Simulation summary

compound & symmetry & case & theory & remark & p-orbital spin population in the atom's PAW sphere [electrons] \\
\hline
ferroelectric orthorhombic HfO₂ & - & complex formed by substitutional silicon on the hafnium site and substitutional scandium on the hafnium site, charge 0, spin 1/2, about C1 symmetry, nucleus: O with 1 Si at 1.86 Å and 2 Hf at 2.09 to 2.21 Å, 2.28 Å from the atom with the most spin & DFT-HSE06 & a lower, rearranged state exists; the electron may be partly the host's own & 0.153 \\
m-ZrO₂ & - & substitutional tungsten on the zirconium site, charge -1, spin 3/2, about C1 symmetry, nucleus: O with 3 Zr at 2.13 to 2.28 Å and 1 W at 2.20 Å, 2.2 Å from the atom with the most spin & DFT-HSE06 & - & 0.018 \\
theta-Al₂O₃ & No. 12 & complex formed by hydrogen in an interstitial position and substitutional magnesium on the aluminum site, charge +1, spin 1/2, on the Al site with 6 O at a mean 1.93 Å, about C1 symmetry, nucleus: O with 2 Al at 1.73 Å and 1 Mg at 1.94 Å, 2.82 Å from the atom with the most spin & DFT-HSE06 & HSE06, which gave the structure, may spread the hole too far & 0.026 \\
wurtzite GaN & - & complex formed by fluorine in an interstitial position and substitutional manganese on the gallium site, charge +1, spin 1, about Cs symmetry, nucleus: N with 1 Mn at 1.90 Å and 3 Ga at 1.97 to 2.10 Å, 1.9 Å from the atom with the most spin, mean of 2 alike & DFT-HSE06 & may be spin-contaminated & -0.161 \\
w-AlN & - & complex formed by substitutional zinc on the aluminum site and substitutional beryllium on the aluminum site, charge -1, spin 1/2, about Cs symmetry, nucleus: N with 4 Al at 1.88 to 1.90 Å, 2.92 Å from the atom with the most spin, mean of 2 alike & DFT-HSE06 & - & 0.022 \\
beta-Si₃N₄ & No. 176 & substitutional silver on the silicon site, charge -1, spin 1, about Cs symmetry, nucleus: N with 3 Si at 1.72 to 1.74 Å, 4.62 Å from the atom with the most spin & DFT-HSE06 & - & 0.034 \\
h-BN & - & complex formed by nitrogen on the boron site and substitutional carbon on the boron site, at the measured lattice, charge 0, spin 1/2, about C1 symmetry, nucleus: N with 1 C at 1.28 Å and 1 B at 1.44 Å, 2.21 Å from the atom with the most spin & DFT-HSE06 & - & 0.036 \\